First-principles data

Task: estimate the DFT (r2SCAN) result for RbAgSeTe₂ in C2/c.
Answer: mean nearest-neighbour (NN) distance of rubidium for a coordination number of 16 4.026 angstrom